First-principles data

[r2SCAN meta-GGA] PbSiGe2 [P-4m2, tetragonal]: mean density of states in a window of roughly ±0.4 eV centred on EF = 0.076 states/eV per atom
[r2SCAN meta-GGA] HfZr2Ti2N5 [C2/m, monoclinic], neutral Ti vacancy (VTi), 30-atom cell: mean density of states in a window of roughly ±0.4 eV centred on EF = 0.253 states/eV per atom
[DFT-LDA] SnSiGe2 [R3m, rhombohedral], B-on-Si substitution (BSi), 1 in 7: mean density of states in a window of roughly ±0.4 eV centred on EF = 0.112 states/eV per atom
[GFN1-xTB (tight binding)] Ge3C [P63mc, hexagonal], neutral Cu interstitial (Cu_i), 32-atom cell: mean density of states in a window of roughly ±0.4 eV centred on EF = 0.178 states/eV per atom
[DFT (PBE)] Ba2NbTiO6 [P4/mmm, tetragonal], Cs-on-Ba substitution (CsBa), 1 in 6: mean density of states in a window of roughly ±0.4 eV centred on EF = 0.176 states/eV per atom
[DFT (PBEsol)] InGaSb2 [R3m, rhombohedral] (remark: doubtful): mean density of states in a window of roughly ±0.4 eV centred on EF = 0.055 states/eV per atom
[DFT (PBEsol)] Cu3Sn4O12 [Im-3], Ge substituting for Sn, 12.5% Ge: mean density of states in a window of roughly ±0.4 eV centred on EF = 0.323 states/eV per atom, spin polarization near EF = 33.08 %, total magnetic moment per cell = 2 Bohr magnetons, maximum atom-resolved spin moment = 0.175 Bohr magnetons
[DFT (PBE)] Zr2AlN [P63/mmc, hexagonal], Ga-on-Al substitution (GaAl), 1 in 8: mean density of states in a window of roughly ±0.4 eV centred on EF = 0.378 states/eV per atom
[DFT (PBEsol)] PdPt3Ge2Si2 [Pm, monoclinic]: mean density of states in a window of roughly ±0.4 eV centred on EF = 0.252 states/eV per atom, enthalpy of mixing ΔH_mix from the Pmc21 end members Pt2GeSi and Pd2GeSi = -4.580 meV/atom
[r2SCAN meta-GGA] Ti5V3Si8 [Cmmm], neutral Ti vacancy (site 1 of 3), 32-atom cell: mean density of states in a window of roughly ±0.4 eV centred on EF = 0.632 states/eV per atom
[optB88-vdW] NbWS2Se2 [P3m1, trigonal]: mean density of states in a window of roughly ±0.4 eV centred on EF = 0.390 states/eV per atom
[GFN1-xTB (tight binding)] Pt5S2Se8 [P-3m1, trigonal], Cl-on-Se substitution (ClSe) (site 2 of 4), 1 in 32: mean density of states in a window of roughly ±0.4 eV centred on EF = 0.331 states/eV per atom
[DFT (PBE)] Mg2ZnAs2P4 [P-42m, tetragonal]: mean density of states in a window of roughly ±0.4 eV centred on EF = 0.265 states/eV per atom
[DFT (PBEsol)] Hf3TiC4 [R-3m, rhombohedral], neutral B interstitial (B_i), 32-atom cell: mean density of states in a window of roughly ±0.4 eV centred on EF = 0.182 states/eV per atom
[r2SCAN meta-GGA] Hf5Zr [P-6m2, hexagonal], Sc-on-Hf substitution (ScHf) (site 2 of 3), 1 in 20: mean density of states in a window of roughly ±0.4 eV centred on EF = 0.754 states/eV per atom
[optB88-vdW] Fe7Co5Ni2 [Cmmm]: mean density of states in a window of roughly ±0.4 eV centred on EF = 1.034 states/eV per atom, spin polarization near EF = -69.02 %, maximum atom-resolved spin moment = 2.720 Bohr magnetons
[DFT (PBEsol)] In2GaSb3 [P3m1, trigonal] (remark: doubtful): mean density of states in a window of roughly ±0.4 eV centred on EF = 0.059 states/eV per atom
[DFT-LDA] WSiC2 [P3m1, trigonal], B-on-C substitution (BC) (next to 3 Si and 1 W), 1 in 16: mean density of states in a window of roughly ±0.4 eV centred on EF = 0.342 states/eV per atom
[LDA (VWN)] NaBaGa3P4 [P-43m, cubic] (remark: doubtful): mean density of states in a window of roughly ±0.4 eV centred on EF = 0.200 states/eV per atom
[DFT (PBEsol)] NbSi2C3 [P3m1], neutral Nb interstitial, 24-atom cell: mean density of states in a window of roughly ±0.4 eV centred on EF = 0.259 states/eV per atom
[DFT-LDA] Ni4AuCuSn2 [R-3m, rhombohedral]: mean density of states in a window of roughly ±0.4 eV centred on EF = 0.542 states/eV per atom
[PW91] CrMoN2 [Pmm2, orthorhombic] (remark: doubtful): mean density of states in a window of roughly ±0.4 eV centred on EF = 0.672 states/eV per atom
[PW91] Ti4GaAlC2 [P-6m2], neutral Ga vacancy, 32-atom cell: mean density of states in a window of roughly ±0.4 eV centred on EF = 0.486 states/eV per atom
[LAK] InAl3C3 [P-6m2, hexagonal]: mean density of states in a window of roughly ±0.4 eV centred on EF = 0.178 states/eV per atom